* BaAg₂InSe₄ (100) (I4̄2m), 7.2-Å-thick slab: PBEsol surface energy 0.38 J/m²
* BaMnCO₃F₂ (P6₃/m), neutral Va_{Mn}, 48-atom simulation cell: PBE0 calculated gap between filled and empty levels 0.851 eV, net spin moment of the cell 23 μB, largest spin moment on one atom 4.317 μB
* Y₂BiSbO₈ (Cmmm): SevenNet-0 (machine-learned potential) volume 14.4 Å³ per atom
* KSnH (P1̄), As_{Sn}, 1 out of 12: r2SCAN substitution energy 0.26 eV
* RbSrSb (101) (P4/nmm), 9.3-Å-thick slab: HSE06 calculated smallest direct gap 1.542 eV
* ScHfAu4 (C2/m), (010) surface, 7.0 Å film: r2SCAN work function 4.05 eV
* Cr₈N (100) (P4₂/mnm), 8.2-Å-thick slab: PBEsol surface energy 3.34 J/m²
* Mg₂Sc₃Cu (110) (P4/mmm), 4.6-Å-thick slab: HSE06 density of states within about 0.2 eV of the Fermi level 0.579 states/eV per atom
* Pb5Sn2Se7 (C2/m), (001) surface, 9.5 Å film: HSE06 calculated smallest direct gap 0.954 eV
* Ti₂Ni₂Ga (101) (P4/mbm), 9.6-Å-thick slab: SOGGA work function 3.63 eV
* famatinite-type Cu₃AsSe₄, Br_{Se}, 1 out of 16: PBEsol density of states within about 0.4 eV of the Fermi level 0.417 states/eV per atom
* VPd₅ (010) (Cmmm), 5.7-Å-thick slab: PBEsol+SOC density of states within about 0.2 eV of the Fermi level 1.026 states/eV per atom, largest spin moment on one atom 0.681 μB, largest orbital moment on one atom, in size 0.020 μB
* Mg14ZrNi (P-6m2), neutral Mg vacancy (next to 10 Mg and 2 Zr), 32-atom cell: LDA density of states within about 0.4 eV of the Fermi level 0.551 states/eV per atom
* HfTiSe₂Te₂ (Cm), nanosheet, number of layers: 3: LDA density of states within about 0.2 eV of the Fermi level 0.275 states/eV per atom
* ZrAgCu (P6̄m2), neutral Cᵢ, 36-atom simulation cell, with respect to the elemental phases: r2SCAN formation energy 1.11 eV
* BaPdGa (P6₃/mmc), neutral Oᵢ, 24-atom simulation cell, with respect to the elemental phases: SevenNet-0 (machine-learned potential) formation energy -3.34 eV